With HSE06 on r2SCAN+rVV10 geometries, we obtain for polar orthorhombic (Pca21) Hf0.5Zr0.5O2 (clamped to the polar phase's (111) plane at +2% biaxial strain, in its own lowest orientation, one quasi-random Hf16Zr16O64 cell) (remark: not checked against measurements) a highest occupied level relative to that of the polar Pca2_1 film, aligned at the anions of 0.00 eV and a ΔEC relative to the polar Pca21 film (aligned at the anions) of 0.00 eV.

With HSE06 on r2SCAN+rVV10 geometries, we obtain for ZrO2 (Pca2₁) (epitaxial constraint: polar phase (001), biaxial strain +2%, orientation chosen by lowest energy for this phase) (remark: not checked against measurements) a highest occupied level relative to that of the polar Pca2_1 film, aligned at the anions of -0.02 eV and a ΔEC relative to the polar Pca21 film (aligned at the anions) of -0.13 eV.

Calculations on tetragonal (P42/nmc) ZrO2 with Mg on 3.12% of the cation sites and compensating vacancies on 1.56% of the O sites (clamped to the polar phase's (111) plane at 0% biaxial strain, in its own lowest orientation, one quasi-random Zr31MgO63 cell) with HSE06 on r2SCAN+rVV10 geometries (remark: not checked against measurements) yield a highest occupied level relative to that of the polar Pca2_1 film, aligned at the anions of -0.13 eV and a ΔEC relative to the polar Pca21 film (aligned at the anions) of 0.36 eV.

With HSE06 on r2SCAN+rVV10 geometries, we obtain for polar orthorhombic (Pca21) HfO2 with Ba on 3.12% of the cation sites and compensating vacancies on 1.56% of the O sites (clamped to the polar phase's (111) plane at +1% biaxial strain, in its own lowest orientation, one quasi-random Hf31BaO63 cell) (remark: not checked against measurements) a highest occupied level relative to that of the polar Pca2_1 film, aligned at the anions of 0.00 eV and a ΔEC relative to the polar Pca21 film (aligned at the anions) of 0.00 eV.

With HSE06 on r2SCAN+rVV10 geometries, we obtain for Mg-substituted m-phase HfO2 (P21/c) with a Mg cation fraction of 3.12% and a compensating O-vacancy fraction of 1.56% (polar-phase (111) in-plane lattice, ε∥ = -3%, this phase in its lowest-energy epitaxial orientation, single quasirandom Hf31MgO63 supercell) (remark: not checked against measurements; the monoclinic phase is strongly distorted) a highest occupied level relative to that of the polar Pca2_1 film, aligned at the anions of 0.00 eV and a ΔEC relative to the polar Pca21 film (aligned at the anions) of 0.29 eV.

Calculations on vacancy-compensated Al-doped ZrO2 in the antipolar Pbca structure, 6.25% Al on cation sites, 1.56% V_O on O sites (polar-phase (111) in-plane lattice, ε∥ = +1%, this phase in its lowest-energy epitaxial orientation, single quasirandom Zr30Al2O63 supercell) with HSE06 on r2SCAN+rVV10 geometries (remark: not checked against measurements) yield a highest occupied level relative to that of the polar Pca2_1 film, aligned at the anions of 0.01 eV and a ΔEC relative to the polar Pca21 film (aligned at the anions) of 0.10 eV.

Calculations on tetragonal ZrO2:Ce (P42/nmc, Ce at 6.25% of cations) (polar-phase (111) in-plane lattice, ε∥ = +2%, this phase in its lowest-energy epitaxial orientation, single quasirandom Zr30Ce2O64 supercell) with HSE06 on r2SCAN+rVV10 geometries (remark: not checked against measurements; the tetragonal cell is distorted, and is tetragonal only on average) yield a highest occupied level relative to that of the polar Pca2_1 film, aligned at the anions of -0.06 eV and a ΔEC relative to the polar Pca21 film (aligned at the anions) of 0.06 eV.

Calculations on t-Hf0.5Zr0.5O2:Ca (P42/nmc) with 3.12% Ca on the cation sublattice and 1.56% charge-compensating V_O on the O sublattice (polar-phase (001) in-plane lattice, ε∥ = -1%, this phase in its lowest-energy epitaxial orientation, single quasirandom Zr16Hf15CaO63 supercell) with HSE06 on r2SCAN+rVV10 geometries (remark: not checked against measurements) yield a highest occupied level relative to that of the polar Pca2_1 film, aligned at the anions of -0.04 eV and a ΔEC relative to the polar Pca21 film (aligned at the anions) of 0.43 eV.

With HSE06 on r2SCAN+rVV10 geometries, we obtain for monoclinic Hf0.5Zr0.5O2, space group P21/c, with Ti substituted on 6.25% of the cation sublattice (polar-phase (111) in-plane lattice, ε∥ = +1%, this phase in its lowest-energy epitaxial orientation, single quasirandom Hf15Zr15Ti2O64 supercell) (remark: not checked against measurements) a highest occupied level relative to that of the polar Pca2_1 film, aligned at the anions of -0.17 eV and a ΔEC relative to the polar Pca21 film (aligned at the anions) of 0.09 eV.

With HSE06 on r2SCAN+rVV10 geometries, we obtain for tetragonal (P42/nmc) ZrO2 with Ge on 6.25% of the cation sites (clamped to the polar phase's (111) plane at +2% biaxial strain, in its own lowest orientation, one quasi-random Zr30Ge2O64 cell) (remark: not checked against measurements; the polar phase is strongly distorted; the tetragonal cell is distorted, and is tetragonal only on average) a highest occupied level relative to that of the polar Pca2_1 film, aligned at the anions of -0.09 eV and a ΔEC relative to the polar Pca21 film (aligned at the anions) of 0.21 eV.

With HSE06 on r2SCAN+rVV10 geometries, we obtain for antipolar orthorhombic (Pbca) ZrO2 with Ba on 3.12% of the cation sites and compensating vacancies on 1.56% of the O sites (clamped to the polar phase's (001) plane at +1% biaxial strain, in its own lowest orientation, one quasi-random Zr31BaO63 cell) (remark: not checked against measurements) a highest occupied level relative to that of the polar Pca2_1 film, aligned at the anions of -0.08 eV and a ΔEC relative to the polar Pca21 film (aligned at the anions) of 0.01 eV.

With HSE06 on r2SCAN+rVV10 geometries, we obtain for polar orthorhombic (Pca21) HfO2 with Si on 6.25% of the cation sites (polar-phase (111) in-plane lattice, ε∥ = +1%, this phase in its lowest-energy epitaxial orientation, single quasirandom Hf30Si2O64 supercell) (remark: not checked against measurements) a highest occupied level relative to that of the polar Pca2_1 film, aligned at the anions of 0.00 eV and a ΔEC relative to the polar Pca21 film (aligned at the anions) of 0.00 eV.

Calculations on vacancy-compensated Sc-doped Pca2₁ ZrO2, Sc on 6.25% of cation sites and vacancies on 1.56% of O sites (polar-phase (001) in-plane lattice, ε∥ = +2%, this phase in its lowest-energy epitaxial orientation, single quasirandom Zr30Sc2O63 supercell) with HSE06 on r2SCAN+rVV10 geometries (remark: not checked against measurements) yield a highest occupied level relative to that of the polar Pca2_1 film, aligned at the anions of -0.01 eV and a ΔEC relative to the polar Pca21 film (aligned at the anions) of 0.04 eV.

With HSE06 on r2SCAN+rVV10 geometries, we obtain for vacancy-compensated Sr-doped ZrO2 in the antipolar Pbca structure, 3.12% Sr on cation sites, 1.56% V_O on O sites (polar-phase (111) in-plane lattice, ε∥ = +3%, this phase in its lowest-energy epitaxial orientation, single quasirandom Zr31SrO63 supercell) (remark: not checked against measurements) a highest occupied level relative to that of the polar Pca2_1 film, aligned at the anions of -0.03 eV and a ΔEC relative to the polar Pca21 film (aligned at the anions) of 0.04 eV.

With HSE06 on r2SCAN+rVV10 geometries, we obtain for vacancy-compensated Sc-doped Hf0.5Zr0.5O2 in the antipolar Pbca structure, 6.25% Sc on cation sites, 1.56% V_O on O sites (polar-phase (111) in-plane lattice, ε∥ = -3%, this phase in its lowest-energy epitaxial orientation, single quasirandom Hf15Zr15Sc2O63 supercell) (remark: not checked against measurements) a highest occupied level relative to that of the polar Pca2_1 film, aligned at the anions of -0.09 eV and a ΔEC relative to the polar Pca21 film (aligned at the anions) of -0.09 eV.

Calculations on monoclinic Hf0.5Zr0.5O2, space group P21/c, with Ge substituted on 6.25% of the cation sublattice (polar-phase (001) in-plane lattice, ε∥ = 0%, this phase in its lowest-energy epitaxial orientation, single quasirandom Hf15Zr15Ge2O64 supercell) with HSE06 on r2SCAN+rVV10 geometries (remark: not checked against measurements) yield a highest occupied level relative to that of the polar Pca2_1 film, aligned at the anions of 0.10 eV and a ΔEC relative to the polar Pca21 film (aligned at the anions) of -0.35 eV.

With HSE06 on r2SCAN+rVV10 geometries, we obtain for monoclinic (P21/c) ZrO2 with Ti on 6.25% of the cation sites (clamped to the polar phase's (001) plane at +1% biaxial strain, in its own lowest orientation, one quasi-random Zr30Ti2O64 cell) (remark: not checked against measurements) a highest occupied level relative to that of the polar Pca2_1 film, aligned at the anions of -0.06 eV and a ΔEC relative to the polar Pca21 film (aligned at the anions) of -0.06 eV.

With HSE06 on r2SCAN+rVV10 geometries, we obtain for vacancy-compensated Ga-doped Hf0.5Zr0.5O2 in the antipolar Pbca structure, 6.25% Ga on cation sites, 1.56% V_O on O sites (polar-phase (111) in-plane lattice, ε∥ = 0%, this phase in its lowest-energy epitaxial orientation, single quasirandom Hf15Zr15Ga2O63 supercell) (remark: not checked against measurements) a highest occupied level relative to that of the polar Pca2_1 film, aligned at the anions of -0.01 eV and a ΔEC relative to the polar Pca21 film (aligned at the anions) of 0.11 eV.

With HSE06 on r2SCAN+rVV10 geometries, we obtain for polar orthorhombic (Pca21) HfO2 with Ce on 6.25% of the cation sites (polar-phase (001) in-plane lattice, ε∥ = 0%, this phase in its lowest-energy epitaxial orientation, single quasirandom Hf30Ce2O64 supercell) (remark: not checked against measurements) a highest occupied level relative to that of the polar Pca2_1 film, aligned at the anions of 0.00 eV and a ΔEC relative to the polar Pca21 film (aligned at the anions) of 0.00 eV.

With HSE06 on r2SCAN+rVV10 geometries, we obtain for tetragonal (P42/nmc) Hf0.5Zr0.5O2 with uncompensated vacancies on 1.56% of the O sites (clamped to the polar phase's (001) plane at -2% biaxial strain, in its own lowest orientation, one quasi-random Hf16Zr16O63 cell) (remark: not checked against measurements) a highest occupied level relative to that of the polar Pca2_1 film, aligned at the anions of 0.27 eV and a ΔEC relative to the polar Pca21 film (aligned at the anions) of 0.06 eV.

Calculations on t-Hf0.5Zr0.5O2:Al (P42/nmc) with 6.25% Al on the cation sublattice and 1.56% charge-compensating V_O on the O sublattice (polar-phase (111) in-plane lattice, ε∥ = -2%, this phase in its lowest-energy epitaxial orientation, single quasirandom Hf15Zr15Al2O63 supercell) with HSE06 on r2SCAN+rVV10 geometries (remark: not checked against measurements; the polar phase is strongly distorted; the tetragonal cell is distorted, and is tetragonal only on average) yield a highest occupied level relative to that of the polar Pca2_1 film, aligned at the anions of -0.11 eV and a ΔEC relative to the polar Pca21 film (aligned at the anions) of 0.26 eV.

Calculations on vacancy-compensated Al-doped HfO2 in the antipolar Pbca structure, 6.25% Al on cation sites, 1.56% V_O on O sites (polar-phase (001) in-plane lattice, ε∥ = +2%, this phase in its lowest-energy epitaxial orientation, single quasirandom Hf30Al2O63 supercell) with HSE06 on r2SCAN+rVV10 geometries (remark: not checked against measurements) yield a highest occupied level relative to that of the polar Pca2_1 film, aligned at the anions of 0.04 eV and a ΔEC relative to the polar Pca21 film (aligned at the anions) of 0.14 eV.

With HSE06 on r2SCAN+rVV10 geometries, we obtain for polar orthorhombic (Pca21) HfO2 (clamped to the polar phase's (111) plane at -1% biaxial strain, in its own lowest orientation) (remark: not checked against measurements) a highest occupied level relative to that of the polar Pca2_1 film, aligned at the anions of 0.00 eV and a ΔEC relative to the polar Pca21 film (aligned at the anions) of 0.00 eV.

With HSE06 on r2SCAN+rVV10 geometries, we obtain for t-Hf0.5Zr0.5O2:Gd (P42/nmc) with 6.25% Gd on the cation sublattice and 1.56% charge-compensating V_O on the O sublattice (polar-phase (001) in-plane lattice, ε∥ = -2%, this phase in its lowest-energy epitaxial orientation, single quasirandom Hf15Zr15Gd2O63 supercell) (remark: not checked against measurements; 4f levels left out) a highest occupied level relative to that of the polar Pca2_1 film, aligned at the anions of -0.05 eV and a ΔEC relative to the polar Pca21 film (aligned at the anions) of 0.74 eV.